According to DFT-r2SCAN, Pd2CaSi3 [C2/m, No. 12] has a unscreened plasma energy of free electrons of 3.91 eV, a least unscreened plasma energy over polarisations of 2.39 eV, a lowest plasmon of 16.75 eV, a plasmonic quality −ε1/ε2 at 633 nm of 0.23, a sunlight absorbed by an opaque piece of 39 % and a daylight through a 10 nm film of 28 %.
At the DFT-r2SCAN level, MoTiSi4 [C2/m, No. 12] shows a unscreened plasma energy of free electrons of 4.78 eV, a least unscreened plasma energy over polarisations of 3.78 eV, a lowest plasmon of 20.54 eV, a sunlight absorbed by an opaque piece of 49 %, a daylight through a 10 nm film of 24 % and a width of hyperbolic range of 0.00 eV.
According to r²SCAN+rVV10, NbTiS4 [C2/m, No. 12] has a resistivity times mean free path along worst axis of 124 ×10⁻¹⁶ Ω m².
According to r²SCAN shifted to the HSE06 gap, Nb3Na2F9 [C2/m, No. 12] has a refractive index at 589 nm (along b) of 2.91, a refractive index at 589 nm (nearly perpendicular to the ab plane) of 3.03 and a refractive index at 589 nm (at 9° from a) of 3.23.